Calculated properties

a-InGaZnO (In:Ga:Zn = 3:2:1), O atom (bonded to 3 In and 1 Ga at 2.06 to 2.26 Å), defect-free, melt-quenched sample 4 by r2SCAN meta-GGA (remark: such values missed their lab check; a learned potential made the glass) -> quadrupole coupling C_Q of ¹⁷O -2.58 MHz, field-gradient asymmetry η 0.67
the reaction RhCl(CO)2* → Rh(CO)2* + Cl* on Al/Rh-terminated RhAl(110) precovered with 4.0 C2H5 per nm², 1.01 nm² cell by rev-vdW-DF2 (remark: this method missed its lab check on clean surfaces' barriers; the clean surface's value is doubtful) -> energy of the transition state less that on the clean surface, both relative to the gas 0.26 eV
monoclinic indium gallium zinc oxide (InGaZnO4) (P2/m, No. 10), O-site N complexed with O-site N, Ga and Zn ordered in rows, charge -1, spin 1/2, on the O site with 2 Ga and 2 Zn at a mean 2.03 Å and the O site with 2 Ga and 2 Zn at a mean 2.03 Å, about C1 symmetry, nucleus: Ga with 2 N at 1.87 to 1.94 Å and 2 O at 1.90 to 1.98 Å, 1.94 Å from the atom with the most spin by HSE06 hybrid DFT -> quadrupole coupling eQVzz/h of ⁶⁹Ga -40.7 MHz, field-gradient asymmetry η 0.76, net spin on the atom (in its Voronoi cell) -0.007 electrons, net s spin on the atom (in its PAW sphere) -0.006 electrons, net p spin on the atom (in its PAW sphere) -0.010 electrons, net d spin on the atom (in its PAW sphere) 0.004 electrons
polar orthorhombic (Pca21) ZrO2 with Ca on 6.25% of the cation sites and Mo on 6.25% of the cation sites, stress-free, one quasi-random Zr28Ca2Mo2O64 cell by r2SCAN+rVV10 -> effective coordination number of Ca 6.7, mean bond length of Ca 2.301 Å, effective coordination number of Zr 6.6, mean bond length of Zr 2.141 Å, effective coordination number of Mo 5.9, mean bond length of Mo 1.953 Å
trigonal intermetallic Cu2Al3 (P-3m1, No. 164), unsupported (11-20) film with a thickness of 0.61 nm, made, number of atomic layers N = 3 by r2SCAN meta-GGA (remark: not checked against measurements) -> excess energy over the bulk crystal (0 K) 0.332 eV/atom, excess energy per nominal surface area (0 K) 1.13 J/m²
complex of hydrogen with silicon-site phosphorus close to where HfO2 meets (001)-oriented Si, 3.1 Å deep in Si, interface 1, top HfO2/Si(001) interface by r2SCAN meta-GGA (remark: one site in one model; its depth differs with its charge; not checked against measurements) -> binding energy (positive if bound) relative to interstitial H 7.9 Å into the Si (Fermi level at the VBM of Si) 1.78 eV, binding energy (positive if bound) relative to interstitial H 7.9 Å into the Si (Fermi level at mid-gap of Si) 1.78 eV, binding energy (positive if bound) relative to interstitial H 7.9 Å into the Si (Fermi level at the CBM of Si) 1.41 eV
W(110) with one threefold-site O atom per two top-layer W atoms (2×1 periodicity), Cl atom (in Cl3Hf; bonded to Hf, and to W of the surface) of the adsorbed product of the step HfCl4 → HfCl3* + Cl*, areal coverage of 0.88 per square nanometer by PBEsol ΔSCF on r2SCAN+rVV10 geometries (remark: not checked against measurements; the product may have lower forms) -> core-level Cl 2p3/2 binding-energy shift (relative to Cl bonded to Hf in gaseous HfCl4, after adding the adsorbate-free surface's work function) -1.70 eV
Aurivillius-phase SrBi2Ta2O9 (Cmc21, No. 36), Bi-site P by DD-RSH-CAM -> transition level above valence band (+2/0) 3.37 eV, transition level below conduction band (+2/0) 1.06 eV
orthorhombic nickel silicide (Ni2Si) (Pnma, No. 62), B bound to the Si vacancy, B coordinated by 9 Ni, vacancy formation energy included, B from B2H6 releasing H2, removed Si referenced to elemental Si by RPBE on rescaled r2SCAN geometries (remark: not checked against measurements) -> solution energy (without zero-point energy) 1.37 eV, solution energy (with zero-point energy from r2SCAN) 1.01 eV
β-Si3N4(0001) with 6.0 NH2 and 6.0 NH per nm², etch step (*N)2(*NH)Si(NH2) + HF(g) + NH3(g) → (*N)(*NH)SiF(NH2) + *NH + NH3(g) (HF breaking the Si-N back bond (to *N), with NH3 as the proton's relay), 1.50 nm² cell by r2SCAN+rVV10 (remark: not checked against measurements; a better way to the gas may need less) -> desorption energy of the gaseous product 0.31 eV
asymmetric coincidence boundary in fcc Ir (Σ27, 35.4°, (1 -4 1)∥(-11 -4 5)) with an O interstitial, stability rank 64 (of 123 sites, from the most stable down) by ML interatomic potential, 1.06 solute atoms per nm² of area by DFT (PBEsol) (remark: not checked against measurements) -> segregation energy from its most stable site in bulk Ir (negative if bound) -0.57 eV
bare Rh(111) surface, surface Rh atom (bonded to 9 Rh, and to C and Ru of the adsorbate; 0.3 Å above the adsorbate-free surface's top heavy atom) beside intact adsorbed RuCp2, areal coverage of 1.01 per square nanometer by r2SCAN ΔSCF on r2SCAN+rVV10 geometries (remark: its lab check passed, but had no case like this; partly dissociated, with a bond stretched by over 18%; at best metastable, as a reacted form is lower) -> core-level Rh 3d5/2 binding energy (from the Fermi level, calibrated to one measured line) 306.98 eV, core-level Rh 3d5/2 binding-energy shift (relative to the substrate's own line) -0.24 eV, initial-state part of the Rh 3d5/2 shift (relative to the substrate's own line) -0.44 eV, final-state (screening) part of the Rh 3d5/2 shift (relative to the substrate's own line) 0.20 eV
AlH(CH3) adsorbed on Al-terminated Al3Ti(110) precovered with 17.9 Ti per nm², A = 1.4 nm² by rev-vdW-DF2 (remark: the program warned about an electronic state) -> shortest bond from adsorbate Al to surface Ti 2.63 Å, shortest bond from adsorbate C to surface Ti 2.48 Å, shortest bond from adsorbate H to surface Ti 1.96 Å, Al-C bond length within the adsorbate 2.16 Å, longest C-H bond length within the adsorbate 1.12 Å, Al-H bond length within the adsorbate 1.99 Å
ideal, defect-free CsCl-type IrAl lattice, ideal tension perpendicular to (112), 0 K, in-plane lattice held, zero shear strain, minimum-size cell with no slip freedom by DFT (PBEsol) (remark: not checked against measurements) -> ideal tensile strength (the highest normal stress) 34.4 GPa
aqueous silicon–hydrogen bond oxidation in the SiH(SiH3)(OH)–H cluster model of Si with peracetic acid as the oxidizing agent, 3 extra explicit H2O, [etchant] = 1 M, one-step oxidation, not the lowest path found by LC-ωPBE-D3(BJ)/SMD//B3LYP-D4 (remark: this method missed its lab check) -> Gibbs energy barrier at 25 °C (largest rise from the reactants or any minimum reached first) 155.4 kJ/mol
amorphous indium gallium oxide with an atomic In:Ga ratio of 2:1, O atom (neighbours In at 2.00 Å (which has 5 O), In at 2.04 Å (6 O), In at 2.19 Å (6 O)), defect-free, melt-quenched sample 8, broadened by 1 eV, energy scale aligned to the experimental peak of ZnO by r2SCAN with a full core hole (remark: such values missed their lab check; a learned potential made the glass) -> onset of the O K-edge absorption (where the cross-section reaches 0.25 Mb) 531.52 eV, centroid of the O K-edge absorption (over 528 to 548 eV) 538.45 eV, peak energy of the O K-edge absorption (1st of 4 peaks) 533.1 eV, peak energy of the O K-edge absorption (2nd of 4 peaks) 536.2 eV, peak energy of the O K-edge absorption (3rd of 4 peaks) 537.9 eV, peak energy of the O K-edge absorption (4th of 4 peaks) 544.8 eV
rutile TiO2, Ti vacancy, μ_tot(q = -3) = 1 μB, μ_tot(q = -4) = 0 μB by r2SCAN meta-GGA (remark: one charge is never the lowest (negative U); one charge would lose its carrier to a band; depends on the cell's size; such values missed their lab check) -> effective phonon energy (charge -3, along the -3/-4 configuration coordinate) 28 meV, relaxation energy (charge -4, from the geometry of charge -3) 1.21 eV, Huang Rhys factor (charge -4, from the geometry of charge -3) 29, effective phonon energy (charge -4, along the -3/-4 configuration coordinate) 37 meV, emission width at 0 K (electron capture at charge -3) 0.61 eV
diffusion of the Ni self-interstitial along the coincidence interface of Si-terminated NiSi2(111) with N-terminated TiN(111), 7:12 supercell match, relative rotation 10.9°, with the strain (-2.8% and -2.8%) applied to TiN by DFT (PBEsol) (remark: the same calculation in r2SCAN missed its lab check; an idealized interface) -> migration barrier (along [-101]) 1.09 eV, migration barrier (along [1-21]) 1.09 eV
Se-substituted polar orthorhombic ZrO2 (Pca2_1) with Se on 1.56% of the anion sites, homogeneous switching, Pca2_1 → Pbcm → Pca2_1 with O crossing the cation planes, stress-free Zr32O63Se cell by r2SCAN+rVV10 -> mean travel of the anions relative to the cations 0.661 Å, effective charge of an anion over its travel -2.04 e
amorphous indium zinc oxide with an atomic In:Zn ratio of 1:2, O atom (neighbours Zn at 1.95 Å (which has 4 O), In at 2.06 Å (5 O), In at 2.13 Å (4 O); 2.65 Å from the defect) at an O vacancy holding two H (charge 0; as two H on metals; the missing O was bonded to 2 In and 2 Zn; nearest metals Zn at 1.9 Å, In at 2.4 Å, Zn at 2.6 Å, In at 2.8 Å and Zn at 3.0 Å) by r2SCAN ΔSCF (remark: not checked against measurements; a learned potential made the glass) -> core-level O 1s binding-energy shift (relative to its element's mean in the defect-free film) -0.66 eV
Zn2SiO4 with an amorphous structure, reaction Si-O + H2 → Si-H + H-O of one molecule with one Si-O bond, representative Si–O bond of 1.61 Å, attacked Si 4-coordinated by O, leaving O bonded to 1 Si and 2 Zn at 118° and 148° to the bond, reactant complex with the molecule alongside by r2SCAN+rVV10 (remark: a learned potential made the glass) -> Bader charge of the attacked Si 3.22 e, Bader charge of the leaving O -1.50 e, Bader charge of the molecule's attacking H -0.05 e, Bader charge of the transferred H 0.05 e
SiO2(101) (α-cristobalite, 4.9 single silanols/nm²), reaction O-AlMeCl* + H2 → O-AlHCl* + CH4 (co-reactant's ligand exchange; following O-H* + AlMe2Cl → O-AlMeCl* + CH4; the grafted Al is bonded to one O and one OH of the surface), simulation cell of area 1.63 nm² by r2SCAN+rVV10 -> H-C distance at the transition state (a bond that the reaction forms) 1.38 Å, Al-H distance at the transition state (a bond that the reaction forms) 1.73 Å, H-H distance at the transition state (a bond that the reaction breaks) 1.14 Å, Al-C distance at the transition state (a bond that the reaction breaks) 2.17 Å, lower bound on the transition state's imaginary frequency 1266 cm-1
H_i in a-In-Si-O (In:Si = 5:1) by HSE06 hybrid DFT (remark: a learned potential made the glass; the activation energy is too high, to judge by measurements on In-Ga-Zn oxides) -> standard deviation over samples of the long-range migration barrier from the deepest site (charge +1) 0.19 eV
Ge (Fd-3m) with Be on 0.781% of the Ge sites (3.4×10²⁰ cm⁻³), periodic array of neutral dopants, at the undoped r2SCAN lattice, no spin-orbit coupling, conduction band edge taken at L by LAK on r2SCAN geometries (remark: not checked against measurements) -> band velocity relative to the undoped band's (corrected for the array's band folding, at the Fermi surface) 0.99, spectral weight kept by the unfolded band (at the Fermi surface) 86 %, share of the band on Be (at the Fermi surface) 2.2 %, share of the band on the replaced atom before doping (at the Fermi surface) 0.8 %